[VASP (PBEsol)] hexagonal 4H-SiC with Ga at a doping level of 10^17 cm⁻³ (growth conditions: 2000 °C, anion share 1): common logarithm of the number of holes per cubic centimeter = 16.73, compensating charge density (log10 of the value in cm⁻³) = 14.17, supersaturation (μ − μ_sat) = -1.32 eV